## monoclinic Rb2U3WO12 [C2/m]
r2SCAN+U results
theoretical least direct gap: 1.53 eV
theoretical band gap with spin-orbit coupling: 1.21 eV

## hexagonal TaV2 [P63/mmc]
r²SCAN results
absorption of a small sphere in water (400 to 700 nm): 9.2 μm²/μm³
absorption of a small sphere in water (700 to 1350 nm): 3.1 μm²/μm³